DFT results

Formula & System & Functional & Remark & Result \\
\hline
otherwise H-terminated Ge(001)-(2×1) & reaction Sb(CH3)3(g) → Sb(CH3)2* + CH3* (dissociative adsorption) at the two atoms of one dimer (bare Ge and bare Ge), surface supercell of 2.56 nm² & r2SCAN+rVV10 & this method missed its lab check on barriers; one fragment hasn't reached its own site; other bonds change too & energy barrier of the reverse step 2.13 eV \\
amorphous SiO2 with 4.1 OH per nm² & reaction O-H* + SiMe3(NMe2) → O-SiMe3* + HNMe2 (first ligand exchange), 1.45 nm² cell & ωB97M-V//r2SCAN+rVV10 & r2SCAN+rVV10 missed its lab check on barriers; a barrierless path may exist; a higher saddle may lie on the way; one patch of a glass that a learned potential made; the saddle covers only a later part of the step; the saddle covers only part of the step & activation energy of the reverse reaction starting from the adsorbed products 0.86 eV \\
adsorbate-free amorphous Al2O3 & etch step COF2(g) → COF (on 1 Al and 1 O) + F (on 1 Al), with the surface's O-Al parted (COF2 breaking its C-F bond), in-plane cell area of 1.11 nm² & HSE06-D3(BJ)//r2SCAN+rVV10 & not checked against measurements; one patch of a glass that a learned potential made; the path starts from an adduct; the saddle covers only a later part of the step; the saddle covers only part of the step & E_a (reverse) 0.16 eV \\
Cl-terminated Si(100)-(2×1) (one Cl per dimer atom) & etch step (*Si)2(*SiCl)SiCl + ClF(g) → (*Si)2SiClF + *SiCl2 (ClF breaking the Si-Si dimer bond), in-plane cell area of 1.18 nm² & r2SCAN+rVV10 & this method missed its lab check on barriers; a lower path may exist; for an etchant aimed at that atom, though a free one may go elsewhere; the molecule's second half may instead land elsewhere or escape & E_a (reverse) 4.19 eV \\
Si0.5Ge0.5(100)(2×1)-H with all dimer atoms singly H-terminated & reaction Si-H* + SiH2(NEt2)2 → Si-SiH2(NEt2)* + HNEt2 (ligand exchange on a hydrogen-ended surface), surface supercell of 1.22 nm² & r2SCAN+rVV10 & not checked against measurements; a higher saddle may lie on the way; a lower path may exist; one random arrangement of the alloy; the by-product is still bonded; the saddle covers only part of the step & activation energy of the reverse reaction starting from the adsorbed products 0.42 eV \\
NH2/NH-terminated β-Si3N4(0001) (6.0 NH2/nm², 6.0 NH/nm²) & etch step (*N)2(*NH)Zr(NH2) + HF(g) + H2O(g) → (*N)2(*NH)ZrF + H2O(g) + NH3(g) (HF replacing NH2, with H2O as the proton's relay; Zr in place of the reacting Si atom; the site also has a dative bond to *NH), in-plane cell area of 1.50 nm² & rev-vdW-DF2//r2SCAN+rVV10 & r2SCAN+rVV10 missed its lab check on barriers; a barrierless path may exist; a higher saddle may lie on the way; the saddle covers only a later part of the step; the saddle covers only part of the step; the saddle may be that of another motion & reverse barrier height measured from the adsorbed product state 0.20 eV \\